First-principles data

Crystal & Space group & Case & Functional & Remark & Result \\
\hline
wurtzite AlN with Y on 8.33% of the cation sites & - & (0001) film at +3% biaxial strain, one quasi-random Al44Y4N48 cell, single domain & r²SCAN+rVV10 & not checked against measurements & piezoelectric constant e33 2.32 C/m²; piezoelectric constant e31 -0.48 C/m²; piezoelectric constant e15 -0.13 C/m²; piezoelectric constant e31,f of a clamped film -1.46 C/m² \\
balanced reaction Mo(C₆H₆)₂(g) + 24 H₂O(g) ⟶ Mo(s) + 30 H₂(g) + 12 CO₂(g) & - & - & ωB97M-V with measured sublimation enthalpies & this method missed its lab check & reaction enthalpy at 298 K 8.07 eV \\
dissociation step *CCHC → *CHC + *C on the (211) facet of Ir & - & - & rev-vdW-DF2 & this method missed its lab check & activation barrier from the adsorbed reactant 1.23 eV \\
amorphous In-Ga-Zn oxide (In:Ga:Zn = 2:1:2) & - & O atom (bonded to 2 In, 1 Ga and 1 Zn; to 2 In and 2 Zn without the defect; 3.59 Å from the defect) at interstitial H (charge +1; as a hydroxyl; nearest metals Ga at 2.3 Å, Zn at 2.4 Å, Ga at 2.5 Å, Ga at 2.9 Å and In at 3.3 Å) & HSE06 on r²SCAN geometries & such values missed their lab check; a learned potential made the glass; includes a lasting rearrangement of the glass & quadrupole coupling C_Q of ¹⁷O 3.75 MHz \\
amorphous indium gallium zinc oxide with an atomic ratio of In:Ga:Zn = 1:1:2 & - & O atom (bonded to 3 In and 1 Zn at 1.97 to 2.31 Å), defect-free, melt-quenched sample 5 & r2SCAN & such values missed their lab check; a learned potential made the glass & quadrupole coupling C_Q of ¹⁷O -2.18 MHz; field-gradient asymmetry η 0.40 \\
aluminum (111) surface, bare before adsorption, with 4.8 × 10¹⁴ Cl atoms/cm² adsorbed & - & 0.83 nm^2 surface supercell & r²SCAN+rVV10 & a rebuilt layer, which a real surface needn't reach & mean Bader charge before the modification (surface Al bonded to 1 Cl of the added atoms) 0.01 e; mean Bader charge after the modification (surface Al bonded to 1 Cl of the added atoms) 0.31 e; mean length of the intact back bonds to Al before the modification (surface Al bonded to 1 Cl of the added atoms) 2.835 Å; mean length of the intact back bonds to Al after the modification (surface Al bonded to 1 Cl of the added atoms) 2.862 Å \\
InP3 & R-3m & r2SCAN structure & HSE06 + Boltzmann transport with a constant mean free path & not checked against measurements & transverse orbital magnetoresistance Δρ/ρ (averaged over three axes, with field times mean free path at 100 T nm) 1.9 %; transverse orbital magnetoresistance Δρ/ρ (averaged over three axes, with field times mean free path at 1000 T nm) 97 %; longitudinal orbital magnetoresistance Δρ/ρ (averaged over three axes, with field times mean free path at 100 T nm) 0.37 %; longitudinal orbital magnetoresistance Δρ/ρ (averaged over three axes, with field times mean free path at 1000 T nm) 4.0 % \\
BHF(a) → BH(a) + F(a) on the W(110) facet & - & - & rev-vdW-DF2 & - & B-F distance in the transition state (breaking bond) 1.92 Å; magnitude of the transition state's imaginary frequency (rigid slab) 355 cm-1; net Bader charge on the adsorbate in the transition state -1.07 e; zero-point correction to the forward barrier -0.03 eV \\
hydrogen-passivated (2×1) reconstruction of the silicon (001) surface, outside the reaction site & - & reaction Si2H6(g) → SiH3* + SiH3* (dissociative adsorption) at the two atoms of one dimer (bare Si and bare Si), periodic surface cell, 2.36 nm² & transition-state theory on rev-vdW-DF2//r²SCAN+rVV10 & r2SCAN+rVV10 missed its lab check on barriers & log10 of the rate of crossing the barrier in s⁻¹ (from the gas at 1 Torr, per free site, 400 °C) 1.4; log10 of the rate of crossing the barrier in s⁻¹ (from the gas at 1 Torr, per free site, 600 °C) 1.6; log10 of the rate of crossing the barrier in s⁻¹ (from the gas at 1 Torr, per free site, 800 °C) 1.8; log10 of the rate of crossing the barrier in s⁻¹ (from the gas at 1 Torr, per free site, 1000 °C) 2.0; log10 of the rate constant of crossing the barrier in s⁻¹ (from the adsorbed state, 400 °C) 9.4; log10 of the rate constant of crossing the barrier in s⁻¹ (from the adsorbed state, 600 °C) 10.2 \\
the gas-phase dissociative ionization e⁻ + BMe2(NHtBu) → BMe2⁺ + NHtBu + 2 e⁻ & - & - & B2GP-PLYP-D3(BJ)//ωB97X-D3(BJ) & not checked against measurements & thermochemical threshold energy at 0 K 11.46 eV \\
gas-phase dissociation Ta(NtBu)H⁻ → TaH + NtBu⁻ & - & - & ωB97M-V//ωB97X-D3(BJ) & not checked against measurements; a ground state's spin is unsure & dissociation energy at 0 K 6.51 eV \\
the reaction SiH3Cl* → SiH2Cl* + H* on Co/Si-terminated CoSi(100) & - & - & harmonic transition-state theory on rev-vdW-DF2 & this method missed its lab check on barriers; it probably has a faster way to split & log10 of the forward rate constant in s⁻¹ (200 °C) 10.3; log10 of the forward rate constant in s⁻¹ (300 °C) 10.8; log10 of the forward rate constant in s⁻¹ (400 °C) 11.2; log10 of the backward rate constant in s⁻¹ (300 °C, per site at unit coverages) 9.2; log10 of the reaction probability per collision from the gas (300 °C) 0.0 \\
a free-standing (101) film of 5 cation layers cut from tetragonal (P42/nmc) ZrO2 & - & indexed on a 3.6 × 3.6 × 5.2 Å cell, with 1 × (O replaced by 2 Cl) on each face per 45 Å² cell & r²SCAN+rVV10 & not checked against measurements & spacing between cation layers 1 and 2 (counted from the surface, mean of both faces) 2.960 Å; spacing between cation layers 2 and 3 (counted from the surface, mean of both faces) 2.961 Å \\
AlN & P6₃mc & Al-site Cd at the (112̄0) prism-plane stacking fault, fault vector 1/2[11̄01], defect charge q = -1 & HSE06 on r²SCAN geometries & not checked against measurements & segregation energy (on the site nearest the fault plane, negative if bound) -0.454 eV \\
the reaction AlI3* + CuI* → AlI4* + Cu* on Al-terminated θ-CuAl2(001) & - & - & rev-vdW-DF2 & this method puts whole depositions too far uphill; an adsorbate has partly split; the surface itself rearranges & reaction energy (each species adsorbed separately) 0.25 eV \\
HfO₂(001) (monoclinic, clean surface) & - & ordered monolayer of the phosphonic acid C6H7O3P (R-PO(OH)2 → RPO3H* + H*, R = phenyl, H* on a surface anion), coverage 2.53 molecules nm⁻², 2 per surface cell & optB88-vdW on rev-vdW-DF2 geometries & this kind of calculation missed its lab check; such changes were mostly too negative; protons moved, so the layer isn't quite the equation's product; includes a rearrangement of the surface & change in work function on coating (the step in the vacuum level, with no band bending) -2.33 eV \\
NbBr* dissociation to Nb* and Br* on the Si-terminated NbSi₂(101̄2) surface & - & - & rev-vdW-DF2 & this method missed its lab check & activation barrier from the adsorbed reactant 1.02 eV \\
one F atom replacing one O atom in amorphous In-Zn oxide (In:Zn atomic ratio 1:3) & - & at an O site with original Zn–O bonds of 1.99 and 2.02 Å and In–O bonds of 2.13 and 2.30 Å & HISS & a learned potential made the glass; not checked against measurements; one site in one model & reaction energy of filling the O vacancy (negative if favourable) (from ½F2, charge 0 when empty and +1 when filled, Fermi level at the conduction band minimum) -4.09 eV; reaction energy of filling the O vacancy (negative if favourable) (from ½F2, charge +2 when empty and +1 when filled, Fermi level at the conduction band minimum) -4.33 eV \\
clean W(110) vs. amorphous SiO₂ with 4.1 OH/nm² & - & initial uptake of (cyclopentadienyl)tris(dimethylamido)hafnium after the inhibitor thiophene (100 Pa; a full layer wherever it stays), precursor gas at 10 Pa & transition-state theory on r²SCAN+rVV10 (no better than guessing on published processes) & this method missed its lab check on sticking probabilities; first steps on ideal surfaces, not a film's selectivity; one patch of a glass that a learned potential made; the slab has a lower form; this approach missed its lab check on selectivity; uptake on W(110) is rough & log10 of the uptake rate on W(110) over that on SiO2 (150 °C) -11.9; log10 of the uptake rate on W(110) over that on SiO2 (250 °C) -11.7; log10 of the uptake rate on W(110) over that on SiO2 (350 °C) -11.6 \\
bis(hexafluoroacetylacetonato)copper adsorbed on bare Cu(111) & - & non-dissociative adsorption, θ = 0.67 nm⁻² & rev-vdW-DF2 & partly dissociated, with a bond stretched by over 18% & shortest bond from adsorbate Cu to surface Cu 2.43 Å \\
ZnF2(110) & - & reaction Zn(HCOO)2* → Zn vacancy + Zn(HCOO)2(g) at a top Zn atom (originally bonded to 5 F), 1.65 nm² cell & RPBE//r²SCAN+rVV10 & not checked against measurements; a state may be metastable & desorption energy of the etch product 1.12 eV \\
rocksalt GaN co-doped with 2.08% Mg on the cation sublattice and 2.08% O on the anion sublattice & - & zero external stress, random alloy modelled by one Ga₄₇MgN₄₇O SQS & r²SCAN+rVV10 & - & mean Bader charge of Ga 1.77 e; mean Bader charge of Mg 1.73 e; mean Bader charge of N -1.77 e; mean Bader charge of O -1.45 e \\
Ru & P6₃/mmc & point defect Va_Ru & PBEsol + defect scattering theory & - & residual resistivity in the dilute limit (averaged over directions) 6.86 μΩ cm per at.% \\
missing oxygen atom in amorphous In-Ga oxide with an In-to-Ga atomic ratio of 2:1 & - & number of atoms: 180, sample index: 7 & HISS + transition-state theory with r²SCAN prefactors & a learned potential made the glass; not checked against measurements; corrected for the glass's own relaxation & log10 of the defect's diffusivity in cm²/s (charge +2, at 100 °C) -24.5; log10 of the defect's diffusivity in cm²/s (charge +2, at 200 °C) -19.4; log10 of the defect's diffusivity in cm²/s (charge +2, at 300 °C) -16.1; log10 of the defect's diffusivity in cm²/s (charge +2, at 400 °C) -13.7 \\